Simulation summary

| compound | symmetry | system | method | remark | result |
|---|---|---|---|---|---|
| Ge<sub>2</sub>Si<sub>4</sub>W<sub>3</sub> | #139 | - | DFT (PBE) | - | near-Fermi-level density of states (DOS, window half-width ≈ 0.4 eV) 0.193 states/eV per atom |
| ordered W<sub>0.5</sub>Mo<sub>0.5</sub>S<sub>2</sub> | #187 | Sb incorporated on the Mo sublattice, -3% (0001) epitaxial strain, dopant fraction 1/4 | PBE+D3(BJ) | - | cell length a 3.056 Å; lattice constant c 12.30 Å; doped-site bond distance d<sub>avg</sub>, averaged over the 6 nearest neighbours 2.525 Å; relative change in mean atomic volume 0.607 % |
| FeNiTe<sub>2</sub>(11-20) | #164 | slab thickness = 3.9 Å | PBE+rVV10L | doubtful: it includes the strain energy of another functional's geometry | E<sub>surf</sub> 0.41 J m-2 |
| ordered Sn<sub>0.5</sub>Ge<sub>0.5</sub>SSe | #6 | - | HSE06@PBE | - | theoretical smallest direct gap 1.076 eV |
| AsGa<sub>3</sub>PSb(11-20) | #156 | slab thickness = 6.1 Å | DFT (PBE) | doubtful: it includes the strain energy of another functional's geometry | E<sub>surf</sub> 0.52 J m-2 |
| maldonite (Au<sub>2</sub>Bi) | - | - | r2SCAN meta-GGA | doubtful | near-Fermi-level density of states (DOS, window half-width ≈ 0.4 eV) 0.212 states/eV per atom |
| C15 Be<sub>2</sub>Cu | - | Zn incorporated on the Cu sublattice, sublattice concentration 1/8 | revPBE | - | near-Fermi-level density of states (DOS, window half-width ≈ 0.4 eV) 0.169 states/eV per atom |
| HgMnTe<sub>2</sub>(11-20) | #160 | slab thickness = 9.1 Å | DFT (PBEsol) | not the ground state | E<sub>surf</sub> 0.27 J m-2 |